Calculated properties

ωB97M-V/SMD//B3LYP-D4 with no outer waters predicts that aqueous-phase [Sc(C4H3O6)(H2O)4] (distorted capped trigonal prismatic, singlet, ligand bound by 1 alcohol O and 2 carboxyl O, protonated at alcohol O; ligand, in any protonation state: L-tartrate) has an intrinsic atomic orbital charge on Sc of 1.38 e, an intrinsic atomic orbital charge on the L-tartrate ligand of -2.04 e, a mean intrinsic atomic orbital charge per water ligand of 0.17 e and an intrinsic atomic orbital charge on the most positive H of 0.437 e.